Simulation summary

amorphous LaAlO3, reaction La-O + H2 → La-H + H-O of one molecule with one La-O bond, at one 2.79 Å bond picked for a low transition state, with the attacked La bonded to 6 O, and the leaving O to 4 La at angles of 87°, 127° and 130° to the bond, in the product / r²SCAN+rVV10 (remark: a learned potential made the glass; other bonds change too; the attacked bond doesn't fully break) / distance between the attacked La and the leaving O: 3.01 Å / d(La–H) between the attacked atom and the attacking atom from the molecule: 2.57 Å / distance of the transferred hydrogen from the incoming molecule's attacking hydrogen: 1.33 Å / O(leaving)–H(transferred) distance: 1.01 Å